Calculated properties

Q: What does r2SCAN+rVV10 give for As on the Mo site (As_Mo) in 3R-MoS2?
A: The Bader charge on As for defect charge state q = 0 is 0.95 e, the Bader charge on As for defect charge state q = -1 is 0.96 e and the Bader charge on As for defect charge state q = -2 is 0.91 e.

Task: estimate the r2SCAN result for V_O defect in the interface region of a-HfO2 on a-InGaZn4O7 (1.8 Å into the amorphous HfO2 from interface 2, total charge +2, reaction: H in the O vacancy + H on a nearby anion → the vacancy + H2) (remark: one path at one site in one model; the products have a lower arrangement; not checked against measurements).
Answer: back-reaction barrier, Eb,rev 0.64 eV and energy change of the reaction (products minus reactants) 0.34 eV

Q: What does HSE06 on r2SCAN+rVV10 geometries give for a cell of 16 TiO2 units in the α-PbO2 structure with 1 Ti exchanged for Mg and 2 O for F (most stable configuration found, fully relaxed cell, C2 symmetry) (remark: not checked against measurements; the α-PbO2-type cell's phonons weren't tested)?
A: The calculated bandgap is 4.29 eV.

Q: What does scalar-relativistic r2SCAN give for an isolated pair of neutral Ca and Re atoms (lowest electronic state found)?
A: The energy of the next electron configuration found above the lowest at 0.9 Å separation is 0.31 eV, the energy of the next electron configuration found above the lowest at 1.2 Å separation is 0.30 eV, the energy of the next electron configuration found above the lowest at 1.3 Å separation is 0.43 eV, the energy of the next electron configuration found above the lowest at 1.6 Å separation is 0.44 eV, the energy of the next electron configuration found above the lowest at 1.8 Å separation is 0.57 eV and the energy of the next electron configuration found above the lowest at 2 Å separation is 0.87 eV.